According to r2SCAN+rVV10, a neutral Se antisite on the Te site (Se$_{Te}$) (next to 2 Mo and 1 W) in a sheet of WMo$_{2}$Se$_{3}$Te$_{3}$ (supercell of 27 atoms) (remark: doubtful) has a VBM depth below vacuum of 5.13 eV.
According to r²SCAN, the (10$\bar{1}$0) face of Mg$_{3}$RhAl$_{3}$Si$_{2}$ (#189) (11.6 Å thin film) has a nearest-neighbor distance averaged over all atoms of 2.585 Å, a vertical distance between the film's topmost and bottommost nuclei of 10.21 Å and a shortest interatomic distance d$_{min}$ of 2.500 Å.
According to PBEsol, a neutral Sc vacancy defect (Vac$_{Sc}$) (next to 6 Hf and 6 Sc) in Sc$_{7}$Hf$_{2}$ (#162) (supercell of 27 atoms) has a N(E) within ~0.4 eV of E$_{F}$ of 1.552 states/eV per atom.
At the PET-OMAD-S (machine-learned potential) level, Pb$_{2}$HgS$_{3}$ (#12) (remark: without LO-TO splitting) shows a highest optical phonon frequency at Γ of 274 cm-1.
At the LDA level, URe$_{2}$ (#194) (remark: doubtful: it includes the strain energy of another functional's geometry) shows a formation energy from the elements of 0.11 eV per atom.
Experimentally, BN (F-43m) has a band gap of 6.4 eV (cubic). According to HSE06, BN (F-43m) has a calculated widest gap in the density of states around E$_{F}$ of 5.809 eV and a calculated occupied-unoccupied gap of 5.809 eV.
According to DD-r2SCANH, Pd on the Ge site (Pd$_{Ge}$) in scheelite-type zirconium germanate (1 of 4 replaced) has a calculated widest gap in the density of states around E$_{F}$ of 3.762 eV and a calculated occupied-unoccupied gap of 3.762 eV.
At the HSE06 level, the (100) face of CaScSe$_{2}$ (#129) (6.0 Å thin film) shows a work function Φ of 2.90 eV.
According to HSE06, BaRuZnP (#129) has a N(E) within ~0.2 eV of E$_{F}$ of 0.353 states/eV per atom.
At the rev-vdW-DF2 level, Se$_{8}$TeO$_{3}$ (#5) shows a median energy of optical transitions of 2.805 eV.
According to PBEsol, a (111) film of Cs2MnBr6 (about 12 Å thick (on the ordered crystal's own axes), with Tl for the outermost Cs) has a calculated energy band gap of 0.83 eV.
According to r²SCAN, SrCa5S6 (C2/m) (remark: doubtful) has an average electron effective mass of 0.42 m_e.
According to HSE06, Cu on the Si site (Cu$_{Si}$) in C40 chromium disilicide (#180) (1 of 18 replaced) has a net spin magnetic moment per cell of 3 μB and a largest local magnetic moment (spin contribution) of 1.178 μB.
According to rVV10, Nb$_{4}$TeSe$_{3}$S$_{4}$ (#6) has an average distance d$_{avg}$ from Se to the 3 nearest atoms of 2.622 Å and an average distance d$_{avg}$ from Te to the 3 nearest atoms of 2.854 Å.
At the PET-OMAD-S (machine-learned potential) level, Ca2Zn2SiGe (P-6m2) shows a B$_{0}$ of 54 GPa.
At the r²SCAN level, Cu on the Au site (Cu$_{Au}$) in Pd$_{2}$AuZn (#123) (1 of 8 replaced) shows an energy of substitution of 0.21 eV.
At the PBEsol level, a neutral Mg vacancy defect (Vac$_{Mg}$) (site 1 of 3) in MgZnO$_{2}$ (#8) (supercell of 36 atoms) shows a net spin magnetic moment per cell of 2 μB and a largest local magnetic moment (spin contribution) of 0.250 μB.
According to r2SCAN+SOC, Cl substituting for P (site 2 of 2) in Y6P3TeSe2 (P-1) (1 in 9) has a N(E) within ~0.4 eV of E$_{F}$ of 0.342 states/eV per atom.
According to r²SCAN, S substituting for O in Sc9In3O2 (P-3m1) (1 in 4) has an energy of substitution of 2.85 eV.
At the r²SCAN level, Se on the S site (Se$_{S}$) (next to 1 Ag, 3 Ba and 2 Bi) in Ba$_{2}$Ag$_{5}$BiS$_{6}$ (#12) (1 of 18 replaced) shows an energy of substitution of 0.14 eV.
At the MS-PBEl level, Hf$_{2}$VN$_{3}$ (#164) (remark: doubtful) shows a N(E) within ~0.4 eV of E$_{F}$ of 0.509 states/eV per atom.
At the PBEsol level, a neutral vanadium vacancy defect (Va$_{V}$) (site 2 of 2) in V$_{3}$MnO$_{8}$ (#5) (supercell of 24 atoms) (remark: not the ground state) shows a mean outward relaxation of the nearest neighbours around the defect of 0.460 Å and a largest displacement magnitude among host-lattice atoms of 0.786 Å.
At the HSE12s level, the (010) face of BaLaCuS$_{3}$ (#11) (4.1 Å thin film) shows a CBM depth below vacuum of 2.22 eV.
According to WC, Nb$_{2}$V$_{2}$W$_{3}$ (#8) (remark: doubtful: it includes the strain energy of another functional's geometry) has an alloy formation enthalpy from the R$\bar{3}$m parent compounds V$_{4}$W$_{3}$ and Nb$_{4}$W$_{3}$ of 37.31 meV atom⁻¹.
At the r²SCAN level, Cl on the O site (Cl$_{O}$) (next to 2 Cu) in Sr$_{2}$CuO$_{3}$ (distrontium cuprate) (#71) (1 of 15 replaced) shows a unit-cell edge length a of 3.559 Å, a cell parameter along the b axis of 4.024 Å, a lattice constant c of 12.73 Å, an average bond length at the dopant site (2 nearest neighbors) of 2.249 Å and a relative change in mean atomic volume of 5.006 %.
According to SG4, TaNiGa (#157) has a N(E) within ~0.4 eV of E$_{F}$ of 0.575 states/eV per atom.
At the SG4 level, Ca on the Sr site (Ca$_{Sr}$) in SrPdIn$_{4}$ (#11) (1 of 4 replaced) (remark: doubtful: it includes the strain energy of another functional's geometry) shows an energy of substitution of 0.12 eV.
At the MS2 level, GaAl2As3 (Pmn21) (remark: doubtful: it includes the strain energy of another functional's geometry) shows a formation energy from the elements of -0.52 eV per atom.
At the PBEsol level, V3Cu2 (Fmmm) (remark: doubtful: it relaxed to a cell whose proportions differ from the given one's by over 8%) shows a N(E) within ~0.4 eV of E$_{F}$ of 0.759 states/eV per atom.
At the LDA level, Ir substituting for Fe (site 1 of 2) in FeSi2 (Cmce) (1 in 8) (remark: doubtful: the moment doesn't fit the electron count, so bands are partly filled on this k-mesh) shows a net spin magnetic moment per cell of 0.676 μB and a largest local magnetic moment (spin contribution) of 0.115 μB.
According to r²SCAN, ZnCd$_{4}$Se$_{2}$S$_{3}$ (#5) has a formation energy from the elements of -0.80 eV per atom.
According to BEEF-vdW, neutral interstitial H (H$_{i}$) in Si (silicon) (#17) (supercell of 72 atoms) has a calculated occupied-unoccupied gap of 0.182 eV.